Calculated properties

Compound  System  Method  Remark  d_min(Cl_ads–Rh_surf) [Å]  Longest Cl–Rh bond length to the surface [Å]  Perpendicular height above the outermost heavy atom of the adsorbate-free substrate [Å]
bare Rh(111) slab  Cl atom (bonded to 3 Rh of the surface) of reacted SiMeCl3 (split into CH3Cl2Si (on Rh) and Cl (on Rh)), surface concentration Γ = 1.01 nm⁻²  r²SCAN+rVV10  other products may be lower  2.40  2.45  1.9